First-principles data

With optB88-vdW, we obtain for In4GaAlP6 in P3m1 a volume of 25.0 Å³/atom.
Calculations on BaLaSn2O6 in Fm-3m with PBEsol yield a longitudinal speed of sound in a polycrystal of 5.708 km/s, a transverse speed of sound in a polycrystal of 3.202 km/s and an elastic Debye temperature of 435.8 K.
Calculations on InRhIrTi in I-4m2, #119 ((001) in-plane biaxial strain of +0.5%) with SCAN+rVV10 yield a density of states within about 0.2 eV of the Fermi level of 0.269 states/eV per atom, a mean Fermi velocity of 6.782 10⁵ m/s, an energy relative to the unstrained cell of 0.455 meV/atom and a mean in-plane stress, positive in tension of 1.508 GPa.
Calculations on VTi2C3 in P-3m1, #164 with HSE06 yield an energy of formation of -0.89 eV/atom.
With rVV10, we obtain for β-krypton difluoride (P = 2 GPa) (remark: without LO-TO splitting) a top optical phonon of 505 cm-1.
With rSCAN, we obtain for Na2KP in Fm-3m, #225 an energy of formation of -0.39 eV/atom.
With r2SCAN, we obtain for KGaTe2 in I-42d an energy of formation of -0.81 eV/atom.
Calculations on Ta3HfC4 in Cmmm, #65 with PBEsol yield a theoretical band gap of 0.00 eV.
With RPA@r2SCAN, we obtain for GaCuRhTi in F-43m, #216 an energy of formation of -0.54 eV/atom.
With r2SCAN, we obtain for LaCu in P63/mmc a density of states within about 0.2 eV of the Fermi level of 1.216 states/eV per atom, a mean Fermi velocity of 3.265 10⁵ m/s, a Drude plasma energy (mean over directions) of 4.394 eV, a Drude plasma energy (in the basal plane) of 3.837 eV, a Drude plasma energy (along c) of 5.337 eV and a resistivity times mean free path, ρλ (mean over directions) of 9.844 10⁻¹⁶ Ω m².
With optB86b-vdW, we obtain for La2TaNb3Au4 in C222 (on the lattice of La2TaNb3Ir4) a density of states within about 0.2 eV of the Fermi level of 1.405 states/eV per atom.
With LDA, we obtain for La4InAgS8 in F-43m a mean electron mass of 0.22 m_e.
Calculations on Hf2ZrSe5Te in Cm with vdW-DF-cx yield an energy of formation of -1.31 eV/atom.
With HSE03, we obtain for Sc4PSe3 in Pm-3m, #221 (+2% biaxial (111) strain at constant perpendicular cell length) (remark: without LO-TO splitting) a top optical phonon of 271 cm-1.
Calculations on Ga4AlN3O3 in Pmm2, #25 with PBEsol yield a bulk modulus of 115 GPa.
With LDA, we obtain for Ag2SiSe2Te in Cmc21 a hole mass (harmonic mean over directions) of 0.503 m_e.
Calculations on Sr4Se2BrCl3 in Cm, #8 with GW (G0W0 from r2SCAN) yield a theoretical smallest direct gap of 5.513 eV.
With HSE06, we obtain for Pt3IrTi4Ge4 in P-43m, #215 (remark: doubtful: it includes the strain energy of another functional's geometry) an energy of formation of -0.98 eV/atom.
With PET-OMAD-S+D3(BJ) (machine-learned potential), we obtain for HgF2 (mercury(II) fluoride) in Pnma, #62 (uniaxial strain ∥ [100]: +3%) a lowest optical phonon at the zone centre (negative if imaginary) of 32.42 cm⁻¹.
Calculations on Cs3Rb5S4 in Pm with LDA yield an energy of formation of -1.15 eV/atom.
With LDA, we obtain for CuInGeS4 in I-4 a theoretical smallest direct gap of 1.177 eV.
Calculations on MgCa5 in P4/mmm, #123 with HSEsol yield a volume of 38.8 Å³/atom.
With LDA, we obtain for LiNa2BiCl6 in R3 (remark: doubtful: it includes the strain energy of another functional's geometry) an energy of formation of -1.64 eV/atom.
With PET-OMAD-S (machine-learned potential), we obtain for Hg2CdS3 in P3m1, #156 an energy of formation of -0.34 eV/atom.